DFT results

DFT-r2SCAN run on amorphous phase of In-Ga-Zn-O with 1:1:2 cation stoichiometry, In atom (bonded to 6 O at 2.06 to 2.47 Å), defect-free, quenched sample 3 (remark: such values missed their lab check, which had only other elements; a learned potential made the glass; the sign means little, as η is near 1) finished: ¹¹⁵In quadrupolar coupling constant C_Q = 214 MHz, EFG asymmetry parameter η = 0.91
DFT-PBEsol run on wurtzite-type AlN with beryllium substituted on 25% and titanium on 25% of the cation sites, stress-free, one quasi-random Al24Be12Ti12N48 cell (remark: the same calculation in r2SCAN+rVV10 missed its lab check; linear only in small strains) finished: thickness-extensional coupling factor squared, k_t² = 21.7 %
PBEsol on r2SCAN+rVV10 geometries run on polar o-phase (Pca21) ZrO₂ (001) film with 3 layers of metal ions and vacuum on both sides, polar axis c, 1×2 cell, with 1 × (O²⁻ added on the positive face and O²⁻ taken off on the negative face) per 53 Å² cell (remark: not checked against measurements) finished: bulk energy of the parent phase with respect to monoclinic P21/c bulk = 52.3 meV per cation
PBE0-D3(BJ) run on gaseous RuCl4, 10 Pa in 100 Pa of N2 (remark: not checked against measurements; a ground state's spin is unsure) finished: log10 of the equilibrium fraction of formula units present as monomers at 100 °C = -0.8, log10 of the equilibrium fraction of formula units present as monomers at 200 °C = 0.0, log10 of the equilibrium fraction of formula units present as monomers at 300 °C = 0.0, log10 of the equilibrium fraction of formula units present as monomers at 400 °C = 0.0
DFT-r2SCAN run on wurtzite GaN with Gd on 33.3% of the cation sites, (0001) film at +3% biaxial strain, one quasi-random Ga32Gd16N48 cell, single domain (remark: the same calculation in r2SCAN+rVV10 missed its lab check) finished: clamped-film piezoelectric coefficient d33,f along the film normal = 9.62 pm/V
HSE06-D3(BJ)//r2SCAN+rVV10 run on amorphous Al₂O₃ with 7.2 OH per 100 Å² of surface, reaction O-H* + AlMe2(OiPr) → O-AlMe(OiPr)* + CH4 (AlMe2(OiPr) = isopropoxodimethylaluminium) at a full inhibitor layer of aniline (bound by aniline + OH* → C6H6N* + H2O; 4.5 per nm²), 1.11 nm² cell (remark: not checked against measurements; one patch of a glass that a learned potential made; the slab has a lower form) finished: saddle-point energy relative to the isolated reactants = 0.74 eV, barrier height measured from the adsorbed state = 1.30 eV, TS energy on the inhibited surface relative to that on the uninhibited surface, each at its best site = 2.63 eV, reaction energy to the fully separated products, referenced to the separated reactants = -1.18 eV
DFT-HSE06 run on orthorhombic Hf0.5Zr0.5O2(100) on amorphous SiO2, O atom (bonded to 2 Hf at 2.09 to 2.10 Å and 1 Zr at 2.21 Å; 2.5 Å from the defect's centre; 5.5 Å into the orthorhombic Hf0.5Zr0.5O2 from the interface) at an O vacancy (charge +2; 3.0 Å into the orthorhombic Hf0.5Zr0.5O2 from the interface) in a stack (remark: one small model of the interface; the alloy is an ordered stand-in) finished: O IAO charge (ground state) = -0.82 e
r2SCAN+rVV10 with HSE06 band edges run on orthorhombic GeAsSe (Pnna, No. 52), substitutional Sb impurity at the Se site (Sb_Se), with the pure elements as reservoirs (remark: not checked against measurements) finished: defect formation energy at mid-gap = 1.58 eV, ground-state defect charge for EF − EV = Eg/2 = 0.00 e
PBEsol on r2SCAN geometries run on a-Ta₂O₅ between two TiN(001) contacts (5.2 extra O/nm²), model's 22 O atoms bonded to one Ta and one Ti in the amorphous Ta2O5 in a stack (remark: atoms' shifts narrowly missed their lab check; one small model of the interface; the shift's zero is unsure by a few tenths of an eV) finished: mean O 1s initial-state CLS with respect to the average line position 3–5.5 Å from the metal in a-Ta₂O₅ = -0.04 eV, lower end of the range of initial-state O 1s XPS shifts relative to the mean line 3 to 5.5 Å away from the metal in amorphous Ta₂O₅ = -0.22 eV, maximum initial-state contribution to the O 1s binding-energy shift, measured from the mean line 3 to 5.5 Å into the amorphous Ta₂O₅ from the metal = 0.23 eV
DFT-HSE06 run on alpha-quartz germanium dioxide (P3₁21, No. 152), substitutional Cr impurity at the Ge site (Cr_Ge) (remark: this method missed its lab check on levels) finished: spectral width of the emission at T = 300 K (e⁻ capture, initial q = +1) = 0.81 eV
HSE06-D3(BJ)//r2SCAN+rVV10 run on Ge(100)-(2×1), with one OH and one H on each dimer, and every OH on the same side of the row, etch step (*Ge)2(*GeH)Ge(OH) + HCl(g) → (*Ge)2(*GeH)GeCl + H2O(g) (HCl replacing OH), at the Ge that starts bonded to O at 1.80, Ge at 2.44, Ge at 2.45 and Ge at 2.52 Å, whose 1.80 Å bond breaks, 1.28 nm² cell (remark: r2SCAN+rVV10 missed its lab check on barriers; a higher saddle may lie on the way; the saddle covers only a later part of the step) finished: activation energy barrier with the start of the path taken as zero = 0.08 eV, ΔETS vs. isolated reactants = -0.57 eV, max(E_later − E_earlier) over all pairs of states on the reaction pathway, desorption included = 0.58 eV
harmonic transition-state theory on r2SCAN+rVV10//rev-vdW-DF2 run on *SiHI₃ → *SiHI₂ + *I on NbSi₂(101̄2) (Si-terminated) (remark: the same calculation in rev-vdW-DF2 missed its lab check on barriers; the barrier may be too low, as DFT didn't follow the whole path) finished: common logarithm of the rate constant of the back reaction in s⁻¹ per site, at 300 °C and unit coverages = 6.8, base-10 logarithm of the reactive sticking coefficient at 300 °C = 0.0